First-principles data

HSE06@PBE predicts that phenacite-type Ge₃N₄ has a calculated electronic band gap of 3.64 eV. PET-MAD-S 1.6+D3(BJ) (machine-learned potential) predicts that InTaS₂Se₂ [Pm] has a formation energy per atom of -0.84 eV/atom.